* tetragonal Pb4CdTe5 (I4/mmm): MACE-MPA-0 (machine-learned potential) Voigt–Reuss–Hill shear modulus 19.14 GPa, VRH-averaged elastic modulus E 49.15 GPa, stiffness matrix element C11 60.74 GPa, stiffness matrix element C12 34.27 GPa, stiffness matrix element C13 16.74 GPa, stiffness matrix element C33 85.00 GPa
* tetragonal ScZr2Mg2 (I4/mmm): GGA-PBEsol formation enthalpy 0.00 eV per atom
* tetragonal Nb3B2 (P4/mbm): OFR2 atomic volume 12.5 Å3/atom
* tetragonal Sn4V (I-42m): r2SCAN meta-GGA (remark: doubtful) atomic volume 25.6 Å3/atom
* tetragonal PtBaK2O4 (I-4m2), -2% biaxial strain in the (001) plane: r2SCAN meta-GGA strain component in the direction normal to (001) 1.452 %
* orthorhombic PdPtMn2 (Pmmm): PET-OMat-S (machine-learned potential) (remark: not the ground state) lowest Γ-point phonon frequency excluding acoustic modes (imaginary reported as negative) 102.0 cm-1
* rhombohedral InCaSbSe (R3m): HSE06 hybrid DFT calculated E_gap 1.24 eV
* hexagonal InZnBa (P63/mmc): MS-PBEl (remark: doubtful: it includes the strain energy of another functional's geometry) energy per atom referenced to the C2/m structure 20.77 meV/atom